Calculated properties

α-cristobalite SiO2(101) with 4.9 single silanols per nm², band of the antisymmetric C-H stretch of CH3 bonded to O (6 modes per cell) at the reacting site after the step Hf-O-H* + Ti(OMe)4 → Hf-O-Ti(OMe)3* + MeOH (earlier: HfCl4 binds at O-H and loses Cl as HCl, then H2O replaces the grafted group's Cl with OH, releasing HCl (three times)), 1.6 nm² cell by r²SCAN+rVV10 (remark: the product may have lower forms) => mean bond distance of the stretching bonds 1.094 Å, longitudinal interatomic force constant (Cartesian IFC) of the bond 29.5 eV/Å²